Q: What does r²SCAN with a full core hole give for an O atom (neighbours Ga at 1.87 Å (which has 4 O), In at 2.22 Å (6 O), In at 2.23 Å (5 O), In at 2.45 Å (6 O)) in In-Ga-O in the amorphous phase (In:Ga at. ratio 1:1) (quenched, defect-free, sample ID 5, 1 eV broadening applied, energy calibrant: measured ZnO peak) (remark: not checked against measurements; a learned potential made the glass)?
A: The cross section at the 1st of 4 maxima in the O K-edge NEXAFS spectrum is 0.96 Mb, the absolute height of the 2nd of 4 peaks in the oxygen K-edge absorption spectrum is 0.88 Mb, the O K-edge XANES intensity at the top of peak 3 of 4 (as a cross section) is 0.83 Mb and the O K-edge absorption cross section at the 4th of 4 peaks is 0.39 Mb.

Q: What does r2SCAN give for oxygen-site nitrogen in hafnium zirconate (HfZrO$_{4}$) (Pc) (Hf2Zr2-coordinated O site (⟨d⟩ 2.19 Å), then after e⁻ capture a Hf2Zr2-coordinated O site (⟨d⟩ 2.19 Å), net magnetization 0 μB at charge +5, 1 μB at charge +4, charge +4 in a metastable form) (remark: it has rearranged away from the named sites; one charge is never the lowest (negative U); an unsure charge correction; one vibration describes it poorly; a lower structure may be missing; from an extrapolated curve; such values missed their lab check)?
A: The mean number of phonons emitted (Huang–Rhys factor) on relaxing in charge state +5 from the charge +4 geometry is 19 and the mean number of phonons emitted (Huang–Rhys factor) on relaxing in charge state +4 from the charge +5 geometry is 120.

Task: estimate the rev-vdW-DF2 result for Ir(CH$_{2}$CHCH$_{2}$)$_{3}$ on CH$_{2}$CHCH$_{2}$/Ir(211) at a precoverage of 2.2 CH$_{2}$CHCH$_{2}$/nm² (1.82 nm² surface supercell) (remark: this method missed its lab check on clean surfaces).
Answer: adsorption energy ΔE$_{ads}$ (exothermic negative) -2.69 eV and E$_{ads}$ − E$_{ads}$(clean surface), positive if weaker 2.83 eV

Task: estimate the HSE06-D3(BJ)//r²SCAN+rVV10 result for the etch step *GaF + HF(g) → *GaF-F + H (on 1 P) (HF splitting its H-F bond; once the site has reacted with 1 HF) on bare (110) facet of GaP (surface unit cell of 1.25 nm²) (remark: not checked against measurements; other bonds change too; the product isn't quite the equation's).
Answer: activation energy of the reverse reaction 1.43 eV

Task: estimate the rev-vdW-DF2//r²SCAN+rVV10 result for the etch step (*N)3Si(NH2) + HF(g) + NH3(g) → (*N)3SiF + NH3(g) + NH3(g) (HF replacing NH2, with NH3 as the proton's relay) on amorphous Si3N4 with 4.3 NH2 and 4.3 NH per nm² (at the Si that starts bonded to N at 1.73, N at 1.73, N at 1.79 and N at 1.79 Å, whose 1.73 Å bond breaks, 1.16 nm² cell) (remark: r2SCAN+rVV10 missed its lab check on barriers; a proton is already shared or passed in the adsorbed state; its edge-sharing tetrahedra may be unusually reactive; one patch of a glass that a learned potential made; one site of one small amorphous model; the surface is metastable, as it has a lower form).
Answer: E(TS) − E(adsorbed reactants) 1.06 eV and overall activation barrier including desorption (largest uphill energy difference from any state to a later one) 1.06 eV

Q: What does r²SCAN+rVV10 give for (Er, Ta) co-doped anatase TiO$_{2}$ (1 Er_Ti + 1 Ta_Ti in 16 f.u.) (relaxed to zero stress, lowest-energy configuration sampled, SG P1, axes as in ideal anatase, a ≤ b) (remark: not checked against measurements; the cell is polar, so this may be a frozen ferroelectric's response; includes local shifts around the defects)?
A: The ionic contribution to the polarization based on formal charges is 1.9 μC/cm2.

Task: estimate the one-shot HSE06 on r²SCAN+rVV10 orbitals and geometries result for a slab model of the orthorhombic Pca21 HfO$_{2}$ (011) surface (free-standing, 12 cation layers) (without surface passivation, polar axis along [001]) (remark: not checked against measurements; it may have no barrier to the lower form; only metastable; the k-mesh can miss a band edge).
Answer: ionization energy (IE) of the surface toward which the polarization points 3.55 eV, electron affinity (negative polarization face) 4.98 eV and calculated band gap (counting any surface states) 2.1 eV

Task: estimate the r2SCAN result for La on Ca's site next to O on F's site in CaF2 (Fm-3m) (in its lowest form at each charge) (remark: the supercell may bias an open shell's anisotropy; not checked against measurements).
Answer: lower bound over defect orientations of the formation energy change per unit tensile biaxial strain in the (001) plane, charge +1, Fermi level at VBM -146 meV/%, largest (most positive) strain derivative of the formation energy among defect orientations, (001) biaxial tension, charge state +1, Fermi level at the valence band maximum -76 meV/%, lowest slope of formation energy vs. tensile strain among defect orientations, uniaxial stress along [110], charge +1, Fermi level at the valence band maximum -39 meV/% and formation energy change per unit tensile strain under [110] uniaxial stress, highest value over orientations, q = +1, E$_{F}$ at the valence band maximum -19 meV/%

Q: What does rev-vdW-DF2//r²SCAN+rVV10 give for the reaction N-H* + SiH2(NEt2)2 → N-SiH2(NEt2)* + HNEt2 (first ligand exchange) on Si(100)-2×1 surface with one NH$_{2}$ and one H per dimer and all NH$_{2}$ groups aligned on one side of the row (1.18 nm² surface cell) (remark: r2SCAN+rVV10 missed its lab check on barriers; a higher saddle may lie on the way; crowded by its periodic images)?
A: The E(TS) − E(adsorbed reactants) is 0.94 eV, the ΔE$_{TS}$ (vs. separated reactants) is 0.27 eV and the largest energy rise from any state to any later state along the reaction coordinate, including product desorption is 0.94 eV.

Q: What does r2SCAN give for dissolved La in tungsten hemicarbide (W$_{2}$C) (P$\bar{3}$1m) (chemical-potential range limited by precipitation of the pure elements or by vacancies forming spontaneously, without other compounds as competing phases) (remark: this method missed its lab check)?
A: The Q (V_W mechanism, equilibrium, W-rich, from the most stable site) is 3.39 eV and the equilibrium activation energy for diffusion by the W vacancy mechanism, relative to its most stable site (C-rich limit) is 3.35 eV.

Task: estimate the rev-vdW-DF2 result for an adsorbed H atom on the Al-terminated Al$_{3}$Ta(110) surface precovered with 4.3 C$_{2}$H$_{5}$/nm² (1.4 nm² surface supercell).
Answer: minimum adsorbate–surface H–Ta distance 1.87 angstrom and minimum adsorbate–surface H–Al distance 1.95 angstrom

Task: estimate the binary-encounter-Bethe (BEB) theory on G0W0 levels//ωB97X-D3(BJ) result for gaseous Rh(thd)(CO) (name: carbonyl(2,2,6,6-tetramethyl-3,5-heptanedionato)rhodium) (remark: not checked against measurements).
Answer: maximum of the total ionization cross section σ$_{ion}$(E) for electron collisions 43.5 Å² and electron energy at the peak of the ionisation cross section 76 eV

Q: What does ωB97X-D3(BJ) give for the transition state of the gas-phase protolysis Ti(N(CH3)2)2Cl2 + N2H4 → Ti(N(CH3)2)(NH2NH)Cl2 + HN(CH3)2 (on the singlet potential energy surface)?
A: The r_H–N (forming bond) is 1.40 angstrom and the H–N Mayer bond order (forming bond) is 0.35.

Q: What does PBEsol give for randomly placed Ag atoms on Rh sites in elemental rhodium (Rh) (Fm$\bar{3}$m) (12.0 for every 100 atomic sites of the perfect crystal)?
A: The RMS atomic displacement from lattice sites is 0.05 angstrom and the largest principal strain against the perfect crystal at equal volume, in any cell, uncertain by up to 2 points is 0.1 %.

Task: estimate the PBEsol on rescaled r²SCAN geometries result for an excess nitrogen atom in a-Ru$_{70}$Ta$_{30}$ (in one cell, at the highest saddle of the easiest endless path, with nearby atoms Ru 1.99, Ru 2.07, Ru 2.07, Ta 2.09, Ta 2.09, Ta 2.66 Å away, without zero-point energy) (remark: not checked against measurements; for H in metallic glasses such barriers are mostly above the measured ones; a learned potential made the glass).
Answer: per-atom activation energy of the permeation coefficient with N$_{2}$ gas as the reference state -0.04 eV and diffusion barrier 1.64 eV

Task: estimate the HSE06//r²SCAN+rVV10 result for H-terminated Ge(110) (one H per top Ge atom) with 2.2 H per nm² replaced by Cl (surface unit cell of 1.36 nm²) (remark: r2SCAN+rVV10 missed its lab check on level shifts).
Answer: change in vacuum level on surface modification, aligned to the potential in the slab interior 0.70 eV